First-principles data

Task: estimate the HSE06 ΔSCF on r2SCAN+rVV10 geometries result for a Hf atom (in C8H18HfO2; bonded to 2 O, and to 3 O of the surface) of the adsorbed product of the step O-H* + O-Hf(OtBu)3* → (O)2Hf(OtBu)2* + tBuOH (earlier: Hf(OtBu)4 binds at O-H and loses OtBu as tBuOH) on hydroxylated ($\bar{1}$11) surface of monoclinic HfO$_2$ with 2.3 terminal and 2.3 bridging OH groups per nm² (coverage 0.76 per nm²) (remark: not checked against measurements; the product may have lower forms; less sure for a transition metal in a compound).
Answer: core-level Hf 4f7/2 binding-energy shift (relative to Hf bonded to 4 O in gaseous Hf(OtBu)4) -0.09 eV